DFT results

[HSE] zirconium monogermanide in Cmcm, orthorhombic, ε_biax = +3% in the (001) plane: density of states within about 0.2 eV of the Fermi level = 0.285 states/eV per atom, mean Fermi velocity = 5.084 10⁵ m/s, energy relative to the unstrained cell = 23.91 meV/atom, mean in-plane stress, positive in tension = 6.466 GPa
[r²SCAN] MoFe8 in I4/mmm, tetragonal (remark: doubtful): volume = 12.0 Å³/atom
[r2SCAN+rVV10] Cd2MnICl5 in Cm, monoclinic (remark: doubtful): hole mass (harmonic mean over directions) = 1.380 m_e
[r2SCAN+D3(BJ)] CaLaPd2As2 in P-3m1, trigonal, +2.4% strain applied along the [11-20] axis: calculated band gap = 0.00 eV